1. 4H-SiC (space group P63mc), interstitial Ti, 4H polytype, charge +3, spin 1/2, about Cs symmetry, nucleus: C with 4 Si at 1.77 to 1.90 Å, 3.96 Å from the atom with the most spin: DD-PBE0 on HSE06 geometries isotropic HFCC for ¹³C 5.79 MHz, dipolar ¹³C hyperfine coupling constant T (A∥ = a_iso + 2T) 0.91 MHz, net spin within the atom's Voronoi cell 0.005 electrons
2. cubic diamond (carbon), complex of O on a lattice site and a lattice vacancy, charge 0, spin 1, about C3v symmetry, nucleus: C with 3 C at 1.49 to 1.50 Å, with the most spin, mean of 3 alike: PBEsol on HSE06 geometries isotropic HFCC for ¹³C 113 MHz, dipolar ¹³C hyperfine coupling constant T (A∥ = a_iso + 2T) 25.4 MHz, net spin within the atom's Voronoi cell 0.486 electrons